## TaVS5 (Pmm2)
r²SCAN+D3(BJ)-ATM results
calculated band gap: 0.00 eV